1. Na2TlNbO4 [I-42m]: LDA (remark: doubtful: it includes the strain energy of another functional's geometry) enthalpy of formation -2.13 eV/atom
2. Pb2ZnI6 [P-31m]: HSE06+D3 lowest zone-centre optic mode frequency (negative when imaginary) 10.76 cm^-1